{"formula": "β-gallium oxide", "case": "(Zn(Ga) + Zn(Ga)) complex, charge -1, spin 1/2, on the Ga site with 4 O at a mean 1.84 Å and the Ga site with 4 O at a mean 1.84 Å, about Cs symmetry, nucleus: Ga with 6 O at 1.89 to 2.11 Å, 3.54 Å from the atom with the most spin", "xc": "DD-PBE0 on HSE06 geometries", "⁶⁹Ga quadrupolar coupling constant C_Q [MHz]": -18.7, "Voronoi atomic spin population ρ [electrons]": -0.001}
{"formula": "wurtzite GaN", "sg": "P63mc", "case": "Al on Ga's site next to Ca on Ga's site, charge 0, spin 1/2, about C1 symmetry, nucleus: Ga with 4 N at 1.93 to 1.96 Å, 1.96 Å from the atom with the most spin", "xc": "r2SCAN on HSE06 geometries", "⁶⁹Ga quadrupolar coupling constant C_Q [MHz]": 17.9, "Voronoi atomic spin population ρ [electrons]": -0.008}